* Mg₂K₂Si₂O₇ in P3̄1m, No. 162: DFT-r2SCAN atomic volume 11 Å3/atom
* Zr2TaC2N in P3m1, B substituting for C (next to 3 Ta and 3 Zr), 1 in 8: SCAN electronic density of states near the Fermi level (within about 0.4 eV) 0.246 states/eV per atom
* Ni₂BaSi in Pmmn, No. 59: DFT-PBEsol (remark: without LO-TO splitting) highest phonon wavenumber at q = 0 (without LO–TO splitting) 394 cm⁻¹
* Al₂InYN₄ in I4̄, No. 82, neutral missing In atom (v_In), 40-atom cell: DFT-PBEsol total spin moment ms of the cell 3 Bohr magnetons, largest local magnetic moment (spin contribution) 0.423 Bohr magnetons
* BaI₂O₆ in C2/c, No. 15, Cl substitutional on O (Cl_O) (site 3 of 3), 1 in 24: DFT-r2SCAN total spin moment ms of the cell 1 Bohr magnetons, largest local magnetic moment (spin contribution) 0.146 Bohr magnetons
* PtSnTiS₆ in Cm, No. 8: rVV10 mh* (harmonic average over directions) 0.731 m₀
* Hf3TiN2 in Amm2, neutral N vacancy (next to 4 Hf and 2 Ti), 24-atom cell, from the pure elements: DFT-PBEsol defect formation energy 4.4 eV
* Co₃Si₂ in P3̄m1, No. 164, (0001) slab, 9.3 Å film: DFT-PBEsol electron work function 4.5 eV
* NaTaO3 in R3c: DFT-HSE06 calculated band gap Eg 3.9 eV [measured: NaTaO3 (orthorhombic, Pnma): band gap 4.1 eV (direct)]
* Mo₂Hg₂O₇ in P2/c, No. 13, Zn substitutional on Hg (Zn_Hg), 1 in 8: DFT-HSE06 lattice parameter along the a axis 6.025 Å, b lattice parameter 4.012 Å, c lattice constant 14.54 Å, mean nearest-neighbor distance dNN of the dopant site 1.893 Å, atomic volume change ΔΩ/Ω0 -2.011 %
* SrAs₂O₆ in P6₃/mcm, No. 193: DFT-HSE06 lattice parameter along the a axis 4.854 Å, c lattice constant 10.93 Å, mass density 4.967 g cm⁻³, mean distance to the closest neighbouring atom 1.906 Å, shortest interatomic distance 1.829 Å
* In₃PtBa in I4mm, No. 107: DFT-r2SCAN lattice parameter along the a axis 4.819 Å, c lattice constant 11.65 Å, mass density 8.306 g cm⁻³, mean distance to the closest neighbouring atom 2.880 Å, shortest interatomic distance 2.671 Å